| formula | symmetry | method | energy separation between the two highest valence bands [eV] |
|---|---|---|---|
| RhAsS | P213 | r2SCAN | 0.00 |
| Rb4AsCl | I4_1/amd | r2SCAN+rVV10 | 0.00 |
| K3Ca2PaSe6 | C2/m | r2SCAN+rVV10 | 0.00 |
| BaTeF6 | Fdd2 | r2SCAN | 0.00 |
| BaDy2Te4 | Pnma | r2SCAN+rVV10 | 0.11 |
| LiSiBS4 | I-4 | r2SCAN | 0.41 |
| InVO4 | C2/m | r2SCAN | 0.05 |
| delafossite LaCuO2 | R-3m | r2SCAN | 0.00 |
| C12H9Br2IN2Zn | P-1 | r2SCAN+rVV10 | 0.14 |
| BaWN3 | P1 | r2SCAN | 0.15 |
| AgInI4 | I-4 | r2SCAN+rVV10 | 0.00 |
| NaDyS2 | R-3m | r2SCAN | 0.00 |
| RbNaGa2H8 | R-3 | r2SCAN | 0.03 |
| C12H8N2O4S3 | P21212 | r2SCAN+rVV10 | 0.00 |
| LiTl3F6 | Fm-3m | r2SCAN | 0.00 |
| Cu4GeP10 | R3m | r2SCAN | 0.08 |